DFT results

Calculations on Zr7Zn (space group Fm-3m) with DFT (r2SCAN) yield a mean Bader basin volume (Zr) of 22.1 Å³ and a mean Bader basin volume (Zn) of 22.7 Å³. Calculations on Ba2AuGa7 (space group P-4m2) with DFT (r2SCAN) yield an absorption of a small sphere in water (400 to 700 nm) of 14 μm²/μm³ and an absorption of a small sphere in water (700 to 1350 nm) of 5.7 μm²/μm³. Calculations on K3CeBi2Se6 (space group C2/m) with r2SCAN+rVV10 yield an energy above hull of 0.0 meV/atom, a cohesive energy of 3.66 eV/atom, a density of 5.24 g/cm³ and a formation energy with spin-orbit coupling of -1.243 eV/atom. Calculations on CuClF4 (space group P2/c) with r2SCAN+rVV10 yield a theoretical least direct gap of 0.66 eV. Calculations on Ba4SrBi3O12 (space group C2/m) with DFT (r2SCAN) yield a reflectance (450 nm) of 13 %, a reflectance (550 nm) of 19 %, a reflectance (633 nm) of 21 % and a reflectance (650 nm) of 20 %. Calculations on SrCo2F6 (space group P-31m) with r2SCAN+U yield a gap slope with pressure of -10.1 meV/GPa, a theoretical gap slope with log volume of 0.75 eV, a theoretical least direct gap slope with log volume of 0.75 eV, a log moment slope with log volume of 0.00 and a hydrostatic bulk modulus of 73.9 GPa. Calculations on C6H6N4 (space group P2_1/c) with r2SCAN+rVV10 yield an energy of formation of 0.0 eV per atom. Calculations on Tl3Np2PuSe6 (space group C2/m) with r2SCAN+rVV10 yield a mean electron mass of 5.50 electron masses. Calculations on Y2RhCu (space group Amm2) with DFT (r2SCAN) yield a colour CIELAB (L*) of 78, a colour CIELAB (a*) of 0.00, a colour CIELAB (b*) of 1 and a colour CIELAB (C*) of 1. Calculations on Rh6B3As (space group P21/m) with DFT (r2SCAN) yield a volume of 12 Å³ per atom. With hybrid DFT (HSE06), we obtain for ThI3Cl (space group C2/m) a theoretical least direct gap of 3.53 eV, a theoretical band gap with spin-orbit coupling of 3.32 eV and a theoretical least direct gap with spin-orbit coupling of 3.44 eV. Calculations on RbNa2InBr6 (space group R3) with r2SCAN+rVV10 shifted to the HSE06 gap yield an onset of direct absorption at 1 per μm of 4.02 eV, a theoretical onset above band gap of 0.07 eV, an onset of direct absorption at 10 per μm of 4.26 eV, a direct absorption at 589 nm of 0.00 per μm and an efficiency of an ideal solar cell 0.5 μm thick by direct absorption of 0.0 %. Calculations on Fr3La(PO4)2 (space group P-3m1) with r2SCAN+SOC yield a valence spin splitting of 0.00 meV, a valence spin splitting coefficient α of 0.00 eV Å, a conduction spin splitting of 0.00 meV and a conduction spin splitting coefficient α of 0.00 eV Å. Calculations on FeTaSe3 (space group Cmc2_1) with r2SCAN+rVV10 yield a plasma frequency of 0.66 eV, a rms Fermi velocity of 1.74 ×10⁵ m/s, a resistivity times mean free path of 215 ×10⁻¹⁶ Ω m², a lowest plasma frequency of 0.35 eV, a highest plasma frequency of 0.90 eV and a resistivity times mean free path along best axis of 133 ×10⁻¹⁶ Ω m². With r2SCAN shifted to the HSE06 gap, we obtain for SrCoHf2N4 (space group Cmcm) a refractive index at 589 nm (along a) of 3.30, a refractive index at 589 nm (along b) of 3.00 and a refractive index at 589 nm (along c) of 3.19. Calculations on BaSrH2Cl2 (space group P4mm) with DFT (r2SCAN) yield an electron mass (in the ab plane) of 0.50 m_e and an electron mass (along c) of 0.83 m_e. Calculations on ThGeS4 (space group I4_1/amd) with r2SCAN+rVV10 yield a theoretical least direct gap with spin-orbit coupling of 1.46 eV. With r2SCAN+SOC, we obtain for Cs2Na2CeO4 (space group C2/m) a valence spin splitting of 0.00 meV, a valence spin splitting coefficient α of 0.00 eV Å, a conduction spin splitting of 0.00 meV and a conduction spin splitting coefficient α of 0.00 eV Å. Calculations on Y3Ag4SnS8 (space group R-3m) with DFT (r2SCAN) yield an absorption of a small sphere in water (400 to 700 nm) of 5.4 μm²/μm³ and an absorption of a small sphere in water (700 to 1350 nm) of 2.0 μm²/μm³. Calculations on K2DyHoO4 (space group P2/m) with DFT (r2SCAN) yield a distance to the next valence band of 0.00 eV. With r2SCAN shifted to the HSE06 gap, we obtain for BaVO2(AsO4) (space group P2_1/c) a refractive index at 589 nm (at 43° from c) of 1.91, a refractive index at 589 nm (at 43° from a) of 1.97 and a refractive index at 589 nm (along b) of 2.05. Calculations on CsKGeS3 (space group C2/m) with r2SCAN+rVV10 yield a theoretical band gap of 2.6 eV. Calculations on SrIn5 (space group P6/mmm) with DFT (r2SCAN) yield a shear modulus of 13.5 GPa, a Young's modulus of 36.1 GPa, a Poisson ratio of 0.34, a density of 6.59 g/cm³, a hydrostatic bulk modulus of 36.2 GPa and a universal anisotropy index of 0.70. Calculations on ferrous mercury thiocyanate (space group I-4) with r2SCAN shifted to the HSE06 gap yield a refractive index at 589 nm (across c) of 2.22 and a refractive index at 589 nm (along c) of 1.90. With DFT (r2SCAN), we obtain for SrHfPt (space group P4/nmm) a reflectance (450 nm) of 30 %, a reflectance (550 nm) of 48 %, a reflectance (633 nm) of 50 % and a reflectance (650 nm) of 49 %. With DFT (r2SCAN), we obtain for Cr2RhB2 (space group Immm) a reflectance (450 nm) of 54 %, a reflectance (550 nm) of 61 %, a reflectance (633 nm) of 53 % and a reflectance (650 nm) of 53 %. With DFT (r2SCAN), we obtain for Y2MoRu3 (space group R-3m) a width of hyperbolic range of 0.00 eV and a mean interband ε2 from 800 to 2500 nm of 44. Calculations on tantalum(IV) telluride (space group R-3m) with r2SCAN+rVV10 yield a colour CIELAB (L*) of 62, a colour CIELAB (a*) of 6, a colour CIELAB (b*) of 4 and a colour CIELAB (C*) of 7. Calculations on CsV2P5O16 (space group Pc) with r2SCAN+U yield an other spins edge below the valence band top of 1.76 eV and an other spins edge above the conduction band bottom of 1.26 eV. With r2SCAN shifted to the HSE06 gap, we obtain for LiTl(SeO4)2 (space group C2/m) a refractive index at long wavelengths of 1.86, an electronic permittivity of 3.46, a refractive index at 589 nm of 1.91, a birefringence at long wavelengths of 0.047, a birefringence at 589 nm of 0.045 and a Abbe number of 26. Calculations on Mo2Si (space group I4/mcm) with DFT (r2SCAN) yield an interband ε2 (3 eV) of 19 and an interband ε2 (5 eV) of 11. With DFT (r2SCAN), we obtain for ErFe4Al8 (space group I4/mmm) a unscreened plasma energy of free electrons of 3.98 eV, a least unscreened plasma energy over polarisations of 3.02 eV, a lowest plasmon of 17.52 eV, a sunlight absorbed by an opaque piece of 44 %, a daylight through a 10 nm film of 29 % and a width of hyperbolic range of 0.00 eV.